rev-vdW-DF2 run on ScRhCu4 in F-43m finished: density of states within about 0.4 eV of the Fermi level = 0.621 states/eV per atom
hybrid DFT (HSE06) run on (010)-oriented BiSc3S6 surface in No. 11, 5.6 Å film finished: ionization potential = 6.80 eV
DFT-PBEsol run on Y3LaPo4 in No. 221 (remark: doubtful: the cell and its end members may not have kept one structure) finished: energy of mixing from LaPo and YPo in the Fm-3m structure = 20.21 meV/atom
rev-vdW-DF2 run on (010)-oriented IrAsTe surface in No. 29, 6.2 Å film finished: electron affinity = 4.52 eV
PET-OMAD-S (machine-learned potential) run on Al4CuIr3La2 in No. 21, neutral copper-on-lanthanum antisite defect (Cu_La), 30-atom cell, from the pure elements finished: formation energy = 3.15 eV
DFT (r2SCAN) run on PtKCsTe2 in No. 44 (remark: doubtful) finished: electron effective mass = 0.50 m_e
DFT (r2SCAN) run on RhTeCl, neutral chlorine-on-tellurium antisite defect (Cl_Te) in a sheet, 36-atom cell (remark: doubtful) finished: electron affinity = 4.55 eV
HISS run on (101)-oriented Zn5Sc4Ca surface in No. 123, 9.9 Å film (remark: doubtful: it includes the strain energy of another functional's geometry) finished: surface energy = 1.46 J/m2
vdW-DF run on Zn4Hg2Cd2SeS7 in No. 6 finished: calculated band gap = 1.03 eV
v2-sregTM run on Au3InAl in P21/m finished: density of states within about 0.2 eV of the Fermi level = 0.278 states/eV per atom
HISS run on Ni3Ti3GeSi2, (10-10)-cut slab, about 10 Å thick (on the ordered crystal's own axes) finished: work function = 3.58 eV
DFT (r2SCAN) run on GaAuTi4C2 in No. 187, neutral titanium vacancy (V_Ti) (site 2 of 2), 32-atom cell finished: mean outward shift of the defect site's first shell of neighbours = 0.087 Å, largest shift of a host atom = 0.095 Å
DFT-PBEsol run on IrRu5Nb4 in No. 2 finished: elastic Debye temperature = 399.4 K
BEEF-vdW run on Ni4La2AsPN2 in No. 38 (remark: doubtful: it includes the strain energy of another functional's geometry) finished: formation energy = -0.78 eV/atom
optB88-vdW run on NiBa2SbO6 in No. 225 finished: formation energy = -2.13 eV/atom
PBEsol+U run on rhombohedral FeBiO3 in No. 161, lutetium substituting for bismuth (Lu_Bi), 1 in 8 finished: net spin moment of the cell = 0.001 μB, largest spin moment on one atom = 4.150 μB
r²SCAN+rVV10+SOC run on ScSe5 in No. 63 finished: calculated band gap = 0.00 eV
MACE-MPA-0 (machine-learned potential) run on TaTiO4 in No. 13 finished: volume = 11.4 Å³/atom
DFT-PBEsol run on FeCo2Pt in P4mm finished: formation energy = -0.04 eV/atom
DFT-PBEsol run on (100)-oriented ZnNiPtHf surface in No. 119, 7.9 Å film finished: surface energy = 2.03 J/m2
HSE12 run on ZrHfGe2As2 in No. 99, neutral zirconium-on-hafnium antisite defect (Zr_Hf), 24-atom cell finished: density of states within about 0.4 eV of the Fermi level = 0.237 states/eV per atom
hybrid DFT (HSE06) run on Ga2InScO6 in No. 8, nitrogen substituting for oxygen (N_O) (next to 3 Ga), 1 in 18 finished: lattice constant a = 12.82 Å, lattice constant b = 3.202 Å, lattice constant c = 6.074 Å, mean distance from the doped site to its 3 nearest neighbours = 2.013 Å, change in volume per atom = 1.007 %
PET-MAD-S 1.6 (machine-learned potential) run on Ir3S8 in No. 148 finished: formation energy = -0.48 eV/atom
r²SCAN+D3(BJ) run on CuPSe in No. 62 finished: density of states within about 0.4 eV of the Fermi level = 0.188 states/eV per atom